First-principles data

According to HSE06@PBE, Si2GeO6 (space group #21) (-2% equibiaxial strain in (010)) has a computed electronic band gap of 6.7 eV.
According to PET-OMat-S (machine-learned potential), LaOs3Si2 (space group #191) (+1% uniaxial deformation along [11-20]) has a V/N of 17 Å³/atom.
According to PET-OMat-S (machine-learned potential), BAlPSb (space group #25) (remark: without LO-TO splitting) has a top zone-centre optical mode of 591 cm^-1.
According to PBEsol+D3, Ruddlesden-Popper distrontium stannate (space group #139) (+1% biaxial (001) strain at constant perpendicular cell length) has an average electron effective mass of 0.35 m0.
At the DFT-PBEsol level, Ga8PAs6Sb (space group #25) (+2% equibiaxial strain in (001)) (remark: doubtful: the gap is so narrow that the bands may be inverted) shows a reciprocal of the direction-averaged inverse hole effective mass of 0.041 m0.
According to DFT-PBE, Ge5Si3 (space group #6) has a computed smallest direct gap of 0.272 eV.
At the DFT-PBEsol level, VW2N3 (space group #187) shows a density of states N(E) averaged over approximately EF ± 0.2 eV of 0.475 states/eV per atom.
According to rev-vdW-DF2, Ge8SSe7 (space group #6) has a minimum first-shell distance around S of 2.442 Å and a maximum distance from S to its first-shell neighbors of 2.511 Å.